Calculated properties

| Crystal | Space group | Case | Functional | Remark | Result |
|---|---|---|---|---|---|
| purple gold | No. 225 | diffusion of interstitial F, at the highest-energy saddle point for 3D diffusion, F coordinated by 3 Al | DFT-r2SCAN | - | shortest F-Al interatomic distance 1.87 Å; distance from F to the nearest ideal Al lattice site 1.93 Å; F jump distance 1.91 Å |
| intergranular copper diffusion along the Σ3(111)[1-10] symmetrical tilt boundary in fcc aluminum | - | - | DFT-r2SCAN | this method missed its lab check | segregation energy relative to the most stable site in bulk Al (negative = favourable) 0.02 eV |
| rhombohedral germanium monotelluride | - | Bi on the Te site (Bi_Te), chemical potentials referenced to the elemental phases | rev-vdW-DF2 with HSE06 band edges | not checked against measurements | defect formation energy at mid-gap 0.66 eV; favoured charge state with the Fermi energy at the middle of the band gap -1 e |
| titanium copper germanide (TiCuGe) | No. 62 | structure optimized with r2SCAN, axes chosen so that c > a > b | r2SCAN + Boltzmann transport with a constant mean free path | this method missed its lab check | 295 K ordinary Hall coeff. (low field, B along a, − for electrons, + for holes) 0.711 ×10⁻¹⁰ m³/C; ordinary RH (B ∥ b, B → 0, 295 K) 4.51 ×10⁻¹⁰ m³/C; ordinary Hall coefficient R0 in the low-field limit (T = 295 K, H ∥ c, negative for electrons) 1.43 ×10⁻¹⁰ m³/C; directional mean of the ordinary Hall coefficient for ωcτ ≪ 1 at 295 K (RH < 0 for electrons) 2.22 ×10⁻¹⁰ m³/C |
| Mn at the Σ3 (112)[1-10] coherent twin boundary in bcc Mo | - | solute coverage 1.37 atoms/nm² | DFT-r2SCAN | this method missed its lab check | ΔE_seg of the lowest-energy segregation site vs. the most stable bulk Mo site (negative = favourable) -0.08 eV |
| Cl at the Σ17 (410)[001] symmetric tilt grain boundary in fcc Cu | - | substitutional (Cu replaced), solute loading 3.79 atoms per nm² | r2SCAN + Landauer transport | this method missed its lab check on pure metals' clean boundaries; the solute changed the boundary's structure; may not be converged | solute-induced increase in specific grain boundary resistance 0.588 fΩ m²; area-normalized resistance 0.717 fΩ m²; average reflection probability R 44.9 %; Landauer G/A 0.6259 ×10¹⁵ S/m² |
| In-Ga-Zn oxide (amorphous, 1:1:2 metal atomic ratio) | - | O atom (bonded to 1 In, 1 Ga and 2 Zn; 3.36 Å from the defect) at interstitial H (charge +1; as a hydroxyl; nearest metals Zn at 2.2 Å, Zn at 2.4 Å, Zn at 2.5 Å, Ga at 2.5 Å and In at 2.7 Å) | LAK on r2SCAN geometries | such values missed their lab check; a learned potential made the glass | ¹⁷O quadrupolar coupling constant C_Q -2.61 MHz |
| adsorbed HI on the silicon-terminated (210) surface of HfSi (indexed with b < c < a) | - | - | rev-vdW-DF2 | - | shortest interfacial I–Hf bond, adsorbate I to surface Hf 2.99 Å; d_I–H of the adsorbed species 1.67 Å |
| the reaction TiCl4* + Al* → TiCl3* + AlCl* on Al-terminated Al3Ti(110) | - | - | harmonic transition-state theory on rev-vdW-DF2 | this method missed its lab check on barriers | common logarithm of the rate constant of the forward reaction in s⁻¹ per site, at 200 °C and unit coverages 5.3; common logarithm of the rate constant of the forward reaction in s⁻¹ per site, at 300 °C and unit coverages 6.7; common logarithm of the rate constant of the forward reaction in s⁻¹ per site, at 400 °C and unit coverages 7.7; log10 of the reverse reaction rate per site in s⁻¹ at unit coverages and 300 °C 6.6 |
| amorphous SiO2 with 4.1 OH per nm² | - | C atom (bonded to 3 H and Al; one of 2 alike) of intact adsorbed AlMe2Cl, coverage 0.69 per nm² | r2SCAN+rVV10 | one small patch, and a learned potential made the glass; the surface is metastable, as it has a lower form | bond distance R(C–H) 1.09 Å; bond distance R(C–Al) 1.94 Å; height along the surface normal, measured from the adsorbate-free slab's topmost heavy atom 2.8 Å |
| interstitial O in a-InGaZnO4 cooled at a rate of 270 K ps⁻¹ | - | charge -2, as an oxide ion, with O bonded to Ga at 1.84 Å, Ga at 1.88 Å, Zn at 2.07 Å, In at 2.31 Å | DFT-r2SCAN | a learned potential made the glass | highest harmonic frequency from a partial Hessian of the defect atoms only 724 cm-1; Bader charge of that O -1.32 e |
| an isolated pair of neutral Cl and Ru atoms | - | lowest electronic state found | scalar-relativistic r2SCAN | - | E_HOMO at R = 1.2 Å -4.83 eV; E_HOMO at R = 1.3 Å -4.70 eV; E_HOMO at R = 1.4 Å -4.39 eV; E_HOMO at R = 1.5 Å -4.95 eV; E_HOMO at R = 1.6 Å -4.87 eV; E_HOMO at R = 1.8 Å -4.75 eV |
| gas-phase dissociative electron attachment e⁻ + FeCp(NH2) → Fe(NH2) + Cp⁻ | - | - | PBE0-D3(BJ)//ωB97X-D3(BJ) | not checked against measurements; a ground state's spin is unsure | thermodynamic energy threshold E_thr at 0 K 1.90 eV |
| 16-formula-unit anatase TiO2 supercell with 1 Sn substituted for Ti | - | stress-free, space group P-4m2, the ideal anatase cell's axes a ≤ b, single domain at 0 K and fixed strain | DFT-PBEsol | the same calculation in r2SCAN+rVV10 missed its lab check | b-axis relative permittivity between −1 and +1 MV/cm 60.9; field-induced polarization along b at 1 MV/cm 5.30 μC/cm²; energy-storage density W at E = 1 MV/cm (E ∥ b) 2.63 J/cm³ |
| dissociative electron ionisation of an isolated SiCl3(NH2) molecule giving neutral SiCl2(NH2), Cl⁺ and 2 outgoing electrons | - | - | PBE0-D3(BJ)//ωB97X-D3(BJ) | not checked against measurements | thermodynamic energy threshold E_thr at 0 K 17.61 eV |
| 4H-silicon carbide | No. 186 | Mg–vacancy complex (Mg_Si–V_C), 4H polytype, charge +1, spin 1/2, on the hexagonal site of Si and the quasi-cubic site of C, about C1 symmetry, nucleus: Mg with 3 C at 2.08 to 2.21 Å, part of the defect, 2.21 Å from the atom with the most spin | DFT-HSE06 | the isotropic part lacks core polarization | ²⁵Mg HFC principal component Aii (smallest in magnitude) 2.08 MHz; magnesium-25 hyperfine interaction along the principal axis of second-strongest coupling 12.1 MHz; magnesium-25 hyperfine interaction along the principal axis of strongest coupling 12.6 MHz |
| one Co atom on free-standing pristine monolayer 1T-TiS2 | - | at the transition state for passing through | r2SCAN+rVV10 | - | deformation energy of the sheet 2.10 eV |
| CHNH(a) → CH(a) + NH(a) at the Al-terminated Al3Ta(110) surface | - | - | RPBE//rev-vdW-DF2 | - | Ea from the adsorbed reactant 1.09 eV |
| α-Al2O3 | R-3c | Y on Al's site next to interstitial H, charge -1, C3 symmetry | HSE06 at r2SCAN's lattice | - | H-Al bond distance at the defect site 1.597 Å |
| Ru(0001)-p(2×2)-O (θ = 1/4, hcp sites) | - | Hf atom (bonded to 3 N and 5 C, and to O of the surface) of intact adsorbed HfCp(NMe2)3, coverage 0.99 × 10¹⁴ cm⁻² | PBEsol ΔSCF on r2SCAN+rVV10 geometries | its lab check passed, but had no case like this; its calibration, in a metal, may not carry over; less sure for a transition metal in a compound | Hf 4f7/2 core-level binding energy (CLBE, Fermi-level reference, aligned to one measured peak) 15.42 eV |
| a-InGaO (In:Ga = 1:5) | - | Ga atom (bonded to 5 O at 1.81 to 2.22 Å), undefected host, quenched structure no. 2 | HSE06 on r2SCAN geometries | such values missed their lab check; a learned potential made the glass | gallium-71 quadrupolar coupling C_Q 26.4 MHz |
| Ga-adatom-stabilized clean GaN(0001)-(2×2) surface | - | neutral Ca atom on Ga's site, in-plane supercell area 1.05 nm² | r2SCAN+rVV10 | includes a rearrangement of the surface; the dopant has lost some of that site's bonds; the polar slab has an unscreened field | Bader charge of the Ca atom (in an adatom's place) 1.26 e |
| (001)Si/Si4O5N2 structure | - | Si atom (bonded to 1 O at 1.64 Å, 1 N at 1.74 Å and 2 Si at 2.37 to 2.38 Å; 1.4 Å from the defect's centre; 1.1 Å into the amorphous Si4O5N2 from the interface) at an O vacancy (charge 0; 1.3 Å into the amorphous Si4O5N2 from the interface) in a stack | r2SCAN ΔSCF on HSE06 geometries | atoms' shifts narrowly missed their lab check; one small model of the interface; the frozen core made Si's shifts 12% too large in test molecules; includes this model's interface dipole | Si 2p core-level shift relative to the mean binding energy inside defect-free Si 1.36 eV |
| amorphous Ga-Zn oxide (Ga:Zn = 5:1) | - | Ga atom (bonded to 6 O; to 4 O without the defect; 2.39 Å from the defect) at interstitial H (charge +1; as a hydroxyl; nearest metals Ga at 2.3 Å, Ga at 2.4 Å, Ga at 2.5 Å, Ga at 2.5 Å and Ga at 3.1 Å) | LAK on r2SCAN geometries | such values missed their lab check; a learned potential made the glass | gallium-71 quadrupolar coupling C_Q 18.0 MHz |
| Rh at an Ta site in a-Ru37Ta37N26 | - | averaged over the different sites | DFT-r2SCAN | a learned potential made the glass | atoms-in-molecules (AIM) charge on Rh -0.20 e; Bader region volume of the Rh atom 16.8 Å^3; local moment on the Rh atom 0.0 Bohr magnetons; minimum interatomic distance to Rh 2.19 Å |
| gaseous [Re(CO)5]2 | - | - | ωB97M-V//PBE0-D3(BJ) | - | ground-state multiplicity 1 |
| cobalt | No. 194 | substitutional Sn on the Co site at a prismatic ⟨a⟩ edge dislocation, slip vector 1/3⟨11-20⟩, slip plane (1-100), dislocation line parallel to [0001], linear defect density 1 per 8.2 Å | RPBE | - | shortest interatomic distance to Sn at the core 2.55 Å; Löwdin charge on Sn at the dislocation core -0.72 e; local magnetic moment of Sn at the dislocation core (Hirshfeld partitioning) 0.09 Bohr magnetons; core-centre distance of the minimum-energy site 1.4 Å; ΔV/V (Voronoi) of its most favorable site in the clean core 18.3 % |
| unsupported 5-cation-layer (111) slab cleaved from ferroelectric o-HfO2 (Pca21) | - | polar c axis, coverage of 6 H2O per 45 Å² on each face | r2SCAN+rVV10 | not checked against measurements | average metal–oxygen bond distance for O bonded to 3 cations at the positively poled surface 2.10 Å; mean Bader charge qB of μ_3-O at the surface on the positive side of the polarization -1.32 e; average metal–oxygen bond distance for O bonded to 4 cations at the positively poled surface 2.18 Å; mean Bader charge qB of μ_4-O at the surface on the positive side of the polarization -1.34 e; mean M–(μ_1-OH) distance on the P+ side 2.16 Å; Bader charge averaged over OH species bonded to 1 cation at the surface with positive bound charge -0.69 e |
| Ti vacancy in a stack of orthorhombic Hf0.5Zr0.5O2 between TiN(111) electrodes with 5.6 more O per nm² | - | electrode plane in contact with the oxide, interface 1, first shell of 3 N + 3 O, defect coverage 6.3×10¹³ cm⁻² | DFT-r2SCAN | one site in one model; the oxide holds a little charge at the Fermi level; only its sign was checked against measurements | shift in electron barrier height (positive if the EWF increases) 0.11 eV |
| O adatom on β-Si3N4(0001) bearing 6.0 OH and 6.0 NH groups per nm² | - | coverage of 0.67 × 10¹⁴ cm⁻² | r2SCAN+rVV10 | the surface is metastable, as it has a lower form; a bond of the surface opens | Q_Bader(adsorbate), net -1.03 e; adsorption-induced vacuum level shift -0.25 eV; absolute net spin population of the adsorbate from Hirshfeld analysis 0.00 Bohr magnetons |
| unsupported 6-cation-layer (001) slab cleaved from ferroelectric o-ZrO2 (Pca21) | - | polar axis along c, NH substituted for O, 1 per face per 27 Å² cell, face polarity as cut | LDA on r2SCAN+rVV10 geometries | not checked against measurements; the film left that phase as it relaxed, and what it became depends on the search | excess energy normalised to surface area, averaged over both sides, taking the crystal and free NH3 and H2O at 0 K as zero 2.340 J m-2; energy above the monoclinic bulk (space group P21/c), with NH3 and H2O referenced to the free molecules at 0 K 689.8 meV per cation |
| In-Ga-Zn oxide (amorphous, 3:1:2 metal atomic ratio) | - | O atom (bonded to 4 In; 3.34 Å from the defect) at an O vacancy holding one H (charge -1; as H on metal; the missing O was bonded to 3 In and 1 Zn; nearest metals Zn at 1.7 Å, In at 2.1 Å, In at 2.4 Å, In at 2.5 Å and In at 3.5 Å) | HSE06 on r2SCAN geometries | such values missed their lab check; a learned potential made the glass; it may ionize in a larger cell; metals trap two of the electrons, and in HSE06 such forms are almost never as stable as charge +1 | ¹⁷O quadrupolar coupling constant C_Q -1.89 MHz |